Computed values

Compound, Symmetry, Case, Functional, Cubic forces at classical thermal displacements percent of harmonic, Four phonon percent of heat carrying phonons scattering, Tunnelling percent of conductivity
nickel gallium oxide (NiGa₂O₄), #91, 600 K, r2SCAN+U, 21, 7, 6
antifluorite dipotassium telluride, -, 300 K, r2SCAN+rVV10, 29, 13, 2
YTiO₃F, #12, 300 K, r2SCAN meta-GGA, 14, 7, 11
hexagonal gallium(II) telluride, -, 300 K, r2SCAN+rVV10, 18, 14, 0.00
GaCr3VTe8, R3m, at 300 K, r2SCAN+rVV10, 19, 16, 7
half-Heusler LiZnAs, F-43m, at 300 K, r2SCAN meta-GGA, 24, 9, 1
Mg2GaSbN4, Pmn21, at 300 K, r2SCAN meta-GGA, 15, 3, 0.00
ZnSc₂GeO₆, #146, 600 K, r2SCAN meta-GGA, 21, 20, 25
Sc₂TiVO₆, #146, 600 K, r2SCAN+U, 21, 6, 12
Ca₃SeO₆, #148, 300 K, r2SCAN meta-GGA, 12, 3, 5
Ag₂Al₂TeS₃, #5, 300 K, r2SCAN meta-GGA, 21, 24, 18
Y₃In₅O₁₂, #230, 300 K, r2SCAN meta-GGA, 17, 5, 39
AuP, #74, 300 K, r2SCAN meta-GGA, 16, 25, 0.00
BaMgO₂, #63, 300 K, r2SCAN meta-GGA, 18, 14, 4
BaSrSi4, Pnma, at 300 K, r2SCAN meta-GGA, 20, 9, 13
MgSb2O4, P42/mbc, at 600 K, r2SCAN meta-GGA, 23, 27, 21
La₃AgSiS₇, #173, 300 K, r2SCAN meta-GGA, 17, 7, 9
KZnAs, #194, 300 K, r2SCAN+rVV10, 21, 15, 2
ZnIn2Se2S2, C2, at 600 K, r2SCAN+rVV10, 28, 16, 4
Co₂Te₃O₈, #15, 600 K, r2SCAN+U, 21, 17, 36
1T-ZrS2, P-3m1, at 300 K, r2SCAN+rVV10, 17, 7, 1
InHf₃F₁₅, #167, 300 K, r2SCAN meta-GGA, 16, 16, 26
BaSn₂O₃, #5, 300 K, r2SCAN meta-GGA, 19, 14, 13
TlSe-type thallium indium selenide, -, 300 K, r2SCAN+rVV10, 21, 33, 12